Simulation summary

Within GW (G0W0@PBE), ScN in P63/mmc (+1.5% biaxial strain in the (0001) plane, other dimensions held) is found to have a theoretical E_g^dir of 2.172 eV. Measurements on unstrained ScN (rock-salt, Fm-3m) find a smallest direct gap of 2.1 eV. Within PET-MAD-S 1.6 (machine-learned potential), Cs2AgBiBr6 in Fm-3m (-0.8% biaxial strain in the (001) plane) is found to have an energy relative to the unstrained structure of 0.627 meV per atom and a mean in-plane normal stress in the tension-positive convention of -0.358 GPa. Sc in P6/mmm was studied in MACE-MPA-0 (machine-learned potential), where its bulk elastic modulus equals 49 GPa. Experiment gives Sc (α, close-packed hexagonal, P63/mmc) a bulk modulus of 56.6 GPa (300 K). HgSnCO in R3m was studied in GGA-PBE, where its bulk elastic modulus equals 98 GPa. HfTiMo2C4 in C2/m (-3% uniaxial deformation along [010]) was studied in r²SCAN, where its lattice parameter a equals 10.48 Å, its unit-cell parameter b equals 3.001 Å, its c equals 5.473 Å, its ρ_calc equals 9.133 g cm⁻³, its average nearest-neighbor distance equals 2.146 Å and its minimum first-shell distance around C equals 2.119 Å. Ge4S2SeTe in Pm (-1% uniaxial deformation along [100]) was studied in HSE06@PBE, where its theoretical E_g^dir equals 1.145 eV. Ga2AlAs3 in Imm2 (+3% uniaxial strain along [010]) was studied in r²SCAN, where its theoretical E_g^dir equals 1.174 eV. Within PBE+D3(BJ), Pt3SSe5 in P3m1 is found to have a volume per atom of 19.3 Å³ per atom. gamma-TiAl in P4/mmm (-1% uniaxial strain along [100]) was studied in revTPSS, where its mean density of states in a window of roughly ±0.2 eV centred on E_F equals 0.858 states/eV per atom, its ⟨v_F⟩ equals 3.839 10⁵ m/s, its energy relative to the unstrained structure equals 1.158 meV per atom and its uniaxial stress (tension positive) equals -1.864 GPa. wurtzite gallium antimonide in P6_3mc was studied in MACE-MPA-0 (machine-learned potential), where its volume per atom equals 29.7 Å³ per atom. Within GGA-PBE, TiMo3CN3 in P3m1 is found to have a lattice parameter a of 2.881 Å, a c of 11.34 Å, a ρ_calc of 7.939 g cm⁻³ and an average nearest-neighbor distance of 2.151 Å. Within MACE-MPA-0 (machine-learned potential), HfCo6Ge3Si3 in P-6m2 (-1.5% uniaxial strain along [11-20]) is found to have a volume per atom of 12.6 Å³ per atom.